Calculated properties

rev-vdW-DF2 predicts that a 2D sheet of WMoS2Te2 (remark: doubtful) has a hole mass (harmonic mean over directions) of 0.573 m_e.
DFT-LDA gives Cu2AlGaS4 [No. 82] (ε_biax = -2% in the (001) plane) a hole mass (harmonic mean over directions) of 0.461 m_e.
DFT (PBEsol) gives anatase-type SnO2 [I41/amd] (remark: doubtful) a hole mass (harmonic mean over directions) of 3.866 m_e.
DFT (PBEsol) predicts that YGa4N5 [C2/m] (remark: doubtful) has a hole mass (harmonic mean over directions) of 0.687 m_e.
PBE+D3(BJ) predicts that cubic CsSnBr3 [Pm-3m] (+1% uniaxial strain along [110]) has a hole mass (harmonic mean over directions) of 0.051 m_e, an energy relative to the unstrained cell of 0.196 meV/atom and a uniaxial stress, positive in tension of 0.172 GPa.
revPBE predicts that Sc2InN3 [No. 164] (under 1.5 GPa pressure) has a hole mass (harmonic mean over directions) of 0.423 m_e.
DFT (PBE) predicts that Mg2ZnO3 [C2/m] (+0.75% biaxial strain in the (001) plane) has a hole mass (harmonic mean over directions) of 1.944 m_e, an energy relative to the unstrained cell of 1.027 meV/atom and a mean in-plane stress, positive in tension of 2.487 GPa.
DFT-LDA gives Rb2KAsF6 [No. 225] a hole mass (harmonic mean over directions) of 1.868 m_e.
DFT-LDA gives cubic perovskite SrSnO3 (remark: doubtful) a hole mass (harmonic mean over directions) of 0.979 m_e.
DFT (PBEsol) gives In2GaAlO6 [No. 146] (ε_biax = +2.4% in the (0001) plane) (remark: doubtful) a hole mass (harmonic mean over directions) of 1.991 m_e and an energy relative to the unstrained cell of 14.58 meV/atom.
r2SCAN meta-GGA gives InAlN2 [P-6m2] a hole mass (harmonic mean over directions) of 0.601 m_e.
DFT (PBEsol) predicts that ScNbS4 [No. 82] has a hole mass (harmonic mean over directions) of 1.966 m_e, a shear modulus (Hill average) of 5.26 GPa, a Young's modulus (Hill average) of 13.52 GPa, an elastic constant C11 of 16.19 GPa and an elastic constant C12 of 2.86 GPa.
DFT-LDA predicts that HfGe5N8 [R-3m] has a hole mass (harmonic mean over directions) of 0.466 m_e.
MS2 gives CaPbSn2O6 [P4/mmm] (remark: doubtful) a hole mass (harmonic mean over directions) of 1.666 m_e.
DFT (PBE) predicts that TiSiC2 [No. 8] (ε_biax = +1.6% in the (001) plane) has a hole mass (harmonic mean over directions) of 0.937 m_e, an energy relative to the unstrained cell of 6.210 meV/atom and a mean in-plane stress, positive in tension of 5.183 GPa.
GFN1-xTB (tight binding) gives a sheet of WMo3SSe7 (remark: doubtful) a hole mass (harmonic mean over directions) of 1.061 m_e.